Calculations on the (111) face of MoCrB2 [Amm2] with r²SCAN yield a surface energy of 2.8 J/m².
Calculations on Li2TaNbO6 [R3] with r²SCAN yield an aa component of the lattice thermal conductivity tensor at 300 K (BTE with r2SCAN force constants) of 4.42 W m-1 K-1, a r2SCAN lattice thermal conductivity κL in the b direction at 300 K from the phonon Boltzmann equation of 4.42 W m-1 K-1, a κL along c at 300 K (r2SCAN-BTE) of 5.87 W m-1 K-1, a phonon mean free path at 50% cumulative lattice thermal conductivity at 300 K (BTE, r2SCAN) of 20.5 nm, an average lattice thermal conductivity κL at 300 K without isotope scattering (Boltzmann transport equation, r2SCAN) of 4.92 W m-1 K-1 and a Γ_4ph/Γ_total of heat-carrying phonons at 300 K (r2SCAN, BTE) of 7.0 %.
Calculations on CrMoSe2S2 [P-6m2] with HSE06 yield a computed energy band gap of 0.2 eV.
Calculations on BiCu2O2(AsO4) [Pnma] with r2SCAN+U yield a shear modulus μ of 43 GPa and a Young's modulus (Y) of 114 GPa.
Calculations on BeSiS3 [C222] with HSE06 yield a computed energy band gap of 3.2 eV.
With r2SCAN+rVV10, we obtain for TlMn3AuTe4 [Ima2] a crystallographic density Dx of 6.51 g/cm^3, an energy above the convex hull of competing phases of 34 meV/atom and an atomization energy per atom of 3.37 eV/atom.
With linear response in r2SCAN, we obtain for Tb2Al [Pnma] an electron-phonon mass enhancement parameter λ of 0.57.
Calculations on chalcopyrite BeSiAs2 [I-42d] with r2SCANh yield an electronic contribution to the dielectric constant of 9.15, a min ω_opt(Γ) of 131 cm⁻¹, a max. Gamma-point phonon frequency (incl. LO/TO splitting) of 561 cm⁻¹ and a highest principal value of the static permittivity tensor ε(0) of 10.3.
Calculations on Ag2B4O7 [I41cd] with HSE06 yield a computed smallest valence-to-conduction band separation at the same k-point of 4.27 eV, a crystallographic density Dx of 4.37 g/cm^3 and an energy above the convex hull of competing phases of 23 meV/atom.
Calculations on NbIn7S2 [P-3m1] with r²SCAN yield a formation energy of -0.4 eV/atom.
Calculations on Ba3BN3 [P212121] (temperature: 900, bands: hse06, carriers: electrons, doping: 19) with AMSET without the carriers' screening of phonons (r2SCAN's bands fitted to HSE06's, with spin-orbit coupling) yield an AMSET thermopower at n = 10¹⁹ cm⁻³ and T = 900 K of -315 μV/K, a peak n-type thermoelectric power factor S²σ at 900 K from AMSET of 1.9 μW/(cm K²), a maximum n-type power factor along the best axis at 900 K (AMSET) of 2.2 μW/(cm K²), a thermoelectric power factor (PF) anisotropy ratio, best/worst axis, with electron doping optimised for the best axis (AMSET, T = 900 K) of 1.4 and a peak n-type ZT at 900 K with an assumed lattice thermal conductivity of 0.15.
Calculations on BiFe2SbO6 [R3] with r2SCAN+U yield a min ω_opt(Γ) of 68 cm⁻¹.